Computed values

PBEsol gives NaKSeS [P3m1] an εs of 10.3.